Calculated properties

## aluminum nitride (space group P6₃mc, #186), ordered alloy with C substituting for 1 of 8 N atoms, wurtzite structure, neutral Al8N7C cell of symmetry Cm, in tension along [0001], other stresses relaxed
HSE06 on r2SCAN geometries results
remark: not checked against measurements; a rough estimate, from a coarse k-mesh; the functionals may not fail in the same way; the cell distorts with no load, and only one orientation of that was followed; earlier instabilities weren't tested
theoretical tensile strength (estimated at the strain of the r2SCAN stress peak): 10.6 GPa

## gallium(III) arsenide (space group F4̄3m, #216), ordered alloy with Mg substituting for 1 of 8 Ga atoms, charge-neutral Ga₇MgAs₈ cell with F4̄3m symmetry, under [111] uniaxial tensile stress, remaining stresses zero
HSE06 on r2SCAN geometries results
remark: not checked against measurements; a rough estimate, from a coarse k-mesh; earlier instabilities weren't tested
theoretical tensile strength (estimated at the strain of the r2SCAN stress peak): 11.5 GPa

## Si (space group Fd-3m), ordered alloy with Ga on 1 of 16 Si sites, neutral Si15Ga cell of symmetry F-43m, in tension along [111], other stresses relaxed
HSE06 on r2SCAN geometries results
remark: not checked against measurements; a rough estimate, from a coarse k-mesh; earlier instabilities weren't tested
theoretical tensile strength (estimated at the strain of the r2SCAN stress peak): 21.4 GPa